Computed values

1. GaAs, point defect Ir_Ga, charge +1, 1 unpaired electron, no free-carrier scattering, 1e20 defects/cm³: HSE06 (partly with r²SCAN force constants) + T-matrix and Boltzmann transport (remark: the same calculation in r2SCAN missed its lab check on dopants that give free carriers; leaves out scattering by the defect's spin or reorientation; rough, as its electronic state depends on the k-points) mean inverse phonon lifetime at 0.5 THz from the defect mass difference alone 0.035 ns⁻¹, mean inverse phonon lifetime at 1 THz from the defect mass difference alone 0.93 ns⁻¹, mean inverse phonon lifetime at 1.5 THz from the defect mass difference alone 17 ns⁻¹, mean inverse phonon lifetime at 2 THz from the defect mass difference alone 68 ns⁻¹, mean inverse phonon lifetime at 3 THz from the defect mass difference alone 24 ns⁻¹, mean inverse phonon lifetime at 4 THz from the defect mass difference alone 7.6 ns⁻¹
2. zinc-blende GeSi in F-43m, cubic, point defect W_Ge, ordered model, charge -2, no free-carrier scattering, 1e20 defects/cm³: HSE06 (partly with r²SCAN force constants) + T-matrix and Boltzmann transport (remark: the same calculation in r2SCAN missed its lab check on dopants that give free carriers; from a small supercell, whose images affect the defect strongly; the real, disordered material conducts heat much less well) mean inverse phonon lifetime at 0.5 THz from the defect mass difference alone 0.023 ns⁻¹, mean inverse phonon lifetime at 1 THz from the defect mass difference alone 0.49 ns⁻¹, mean inverse phonon lifetime at 1.5 THz from the defect mass difference alone 4.3 ns⁻¹, mean inverse phonon lifetime at 2 THz from the defect mass difference alone 50 ns⁻¹, mean inverse phonon lifetime at 3 THz from the defect mass difference alone 57 ns⁻¹, mean inverse phonon lifetime at 4 THz from the defect mass difference alone 36 ns⁻¹
3. bixbyite In2O3, point defect B_O, charge +5, B relaxed off the site, like an interstitial beside a vacancy, no free-carrier scattering, 1e20 defects/cm³: PBEsol (partly with r²SCAN force constants) + T-matrix and Boltzmann transport (remark: the same calculation in r2SCAN missed its lab check on dopants that give free carriers) mean inverse phonon lifetime at 0.5 THz from the defect mass difference alone 3.4e-05 ns⁻¹, mean inverse phonon lifetime at 1 THz from the defect mass difference alone 0.00052 ns⁻¹, mean inverse phonon lifetime at 1.5 THz from the defect mass difference alone 0.0025 ns⁻¹, mean inverse phonon lifetime at 2 THz from the defect mass difference alone 0.0077 ns⁻¹, mean inverse phonon lifetime at 3 THz from the defect mass difference alone 0.025 ns⁻¹, mean inverse phonon lifetime at 4 THz from the defect mass difference alone 0.030 ns⁻¹
4. ZnInGaO4 in R3m, rhombohedral, point defect Ta_In, ordered model, charge +2, no free-carrier scattering, 1e20 defects/cm³: PBEsol (partly with r²SCAN force constants) + T-matrix and Boltzmann transport (remark: the same calculation in r2SCAN missed its lab check on dopants that give free carriers; the real, disordered material conducts heat much less well) mean inverse phonon lifetime at 2 THz from the defect mass difference alone 8.4 ns⁻¹
5. cubic AlP, point defect La_Al, neutral, 1e20 defects/cm³: r²SCAN + T-matrix and Boltzmann transport (remark: this method missed its lab check) mean inverse phonon lifetime at 1 THz from the defect mass difference alone 0.75 ns⁻¹, mean inverse phonon lifetime at 1.5 THz from the defect mass difference alone 6.3 ns⁻¹, mean inverse phonon lifetime at 2 THz from the defect mass difference alone 53 ns⁻¹, mean inverse phonon lifetime at 3 THz from the defect mass difference alone 180 ns⁻¹, mean inverse phonon lifetime at 4 THz from the defect mass difference alone 71 ns⁻¹, mean inverse phonon lifetime at 6 THz from the defect mass difference alone 61 ns⁻¹
6. ZnSe, point defect Si_Zn, charge +2, no free-carrier scattering, 1e20 defects/cm³: PBEsol (partly with r²SCAN force constants) + T-matrix and Boltzmann transport (remark: the same calculation in r2SCAN missed its lab check on dopants that give free carriers) mean inverse phonon lifetime at 0.5 THz from the defect mass difference alone 0.0064 ns⁻¹, mean inverse phonon lifetime at 1 THz from the defect mass difference alone 0.13 ns⁻¹, mean inverse phonon lifetime at 1.5 THz from the defect mass difference alone 1.2 ns⁻¹, mean inverse phonon lifetime at 2 THz from the defect mass difference alone 8.8 ns⁻¹, mean inverse phonon lifetime at 3 THz from the defect mass difference alone 31 ns⁻¹
7. C in Fd-3m, no. 227, substitutional erbium impurity, [defect] = 1×10²⁰ cm⁻³, q = +1, ignoring scattering from mobile carriers: r²SCAN + T-matrix and Boltzmann transport (remark: this method missed its lab check on dopants that give free carriers; rough, as its electronic state depends on the k-points; its structure depends on the supercell's size) mean inverse phonon lifetime at 4 THz from the defect mass difference alone 19 ns⁻¹, mean inverse phonon lifetime at 6 THz from the defect mass difference alone 990 ns⁻¹, mean inverse phonon lifetime at 8 THz from the defect mass difference alone 320 ns⁻¹, mean inverse phonon lifetime at 12 THz from the defect mass difference alone 80 ns⁻¹, mean inverse phonon lifetime at 16 THz from the defect mass difference alone 55 ns⁻¹, mean inverse phonon lifetime at 24 THz from the defect mass difference alone 76 ns⁻¹
8. beta-Si3N4 in P63/m, hexagonal, point defect Zn_Si, neutral, 2 unpaired electrons, 1e20 defects/cm³: HSE06 (partly with r²SCAN force constants) + T-matrix and Boltzmann transport (remark: the same calculation in r2SCAN missed its lab check; leaves out scattering by the defect's spin or reorientation; this method makes the pure crystal's conductivity far too high; the force constants are rough) mean inverse phonon lifetime at 2 THz from the defect mass difference alone 0.25 ns⁻¹, mean inverse phonon lifetime at 3 THz from the defect mass difference alone 2.0 ns⁻¹, mean inverse phonon lifetime at 4 THz from the defect mass difference alone 5.9 ns⁻¹, mean inverse phonon lifetime at 6 THz from the defect mass difference alone 58 ns⁻¹, mean inverse phonon lifetime at 8 THz from the defect mass difference alone 64 ns⁻¹, mean inverse phonon lifetime at 12 THz from the defect mass difference alone 44 ns⁻¹
9. rutile SnO2, point defect Co_Sn, neutral, 1 unpaired electron, 1e20 defects/cm³: r²SCAN + T-matrix and Boltzmann transport (remark: this method missed its lab check; leaves out scattering by the defect's spin or reorientation) mean inverse phonon lifetime at 1.5 THz from the defect mass difference alone 0.19 ns⁻¹, mean inverse phonon lifetime at 2 THz from the defect mass difference alone 0.66 ns⁻¹, mean inverse phonon lifetime at 3 THz from the defect mass difference alone 4.2 ns⁻¹, mean inverse phonon lifetime at 4 THz from the defect mass difference alone 21 ns⁻¹, mean inverse phonon lifetime at 6 THz from the defect mass difference alone 40 ns⁻¹, mean inverse phonon lifetime at 8 THz from the defect mass difference alone 34 ns⁻¹